Computed values

ZrNi3Ge2Si2 [Pm] by HSE03+SOC → calculated band gap 0.00 eV
davemaoite (monocalcium silicate) [Pm-3m, No. 221], -1.5% uniaxial strain parallel to [001] by r²SCAN → calculated band gap 4.87 eV
BeZnSe<sub>2</sub> [Cm, No. 8] by OFR2 → calculated band gap 2.52 eV
Mg<sub>3</sub>Zn<sub>2</sub>S<sub>2</sub>Te<sub>3</sub> [Imm2, No. 44] by LDA → calculated band gap 1.44 eV
CaSiSeO6 [P312] by PBEsol → calculated band gap 2.94 eV
BaSn<sub>3</sub>S<sub>4</sub> [Cmmm, No. 65] by AM05 (remark: doubtful: the gap is so narrow that the bands may be crossed or inverted) → calculated band gap 0.04 eV
TiSSe [Cm], on the lattice of VSSe by rev-vdW-DF2 → calculated band gap 0.00 eV
Cs<sub>2</sub>LiCoC<sub>6</sub>N<sub>6</sub> [Fm-3m, No. 225] by r²SCAN → calculated band gap 4.74 eV
SrPbGe<sub>2</sub>O<sub>6</sub> [Fm-3m, No. 225], +0.75% uniaxial strain parallel to [111] by rVV10 → calculated band gap 0.00 eV
TaWCoAl6 [P2] by r²SCAN → calculated band gap 0.00 eV
Hf10Si6C [P-31m] by AM05 → calculated band gap 0.00 eV
Au4Ga4Se7Te [P3m1] by HSE06+D3(BJ) → calculated band gap 0.00 eV